First-principles data

Task: estimate the BEEF-vdW result for La3Te2S in P-3m1.
Answer: N(E) within ~0.4 eV of E_F 0.779 states/eV per atom

Task: estimate the HSE06 result for a neutral In vacancy defect in Sc4InGaN2 in P-6m2 (32-atom cell).
Answer: N(E) within ~0.4 eV of E_F 0.434 states/eV per atom

Q: What does r2SCAN+D3(BJ)-ATM give for N at the S position in Sc4ZnS2 in P2_1/m (1 in 8)?
A: The N(E) within ~0.4 eV of E_F is 0.577 states/eV per atom.

Q: What does r²SCAN give for neutral interstitial Y in Y2Zn4GaAl3 in P-4m2 (30-atom cell)?
A: The N(E) within ~0.4 eV of E_F is 0.294 states/eV per atom.

Task: estimate the HSE06 result for substitutional Ta in Pd in Fm-3m (3.7% Ta).
Answer: N(E) within ~0.4 eV of E_F 1.090 states/eV per atom

Q: What does r²SCAN give for a neutral In vacancy defect (site 1 of 2) in Ni6In2SnSb in Pmm2 (30-atom cell)?
A: The N(E) within ~0.4 eV of E_F is 0.672 states/eV per atom.

Q: What does HSE06 give for Fe substituting for Al in Ta2MoAlN2 in P4/nmm (1 in 8)?
A: The N(E) within ~0.4 eV of E_F is 0.209 states/eV per atom.

Task: estimate the LDA result for Ni6CuGe in P-6m2.
Answer: N(E) within ~0.4 eV of E_F 1.310 states/eV per atom, degree of spin polarisation around E_F -24.63 % and largest on-site spin moment 0.265 μ_B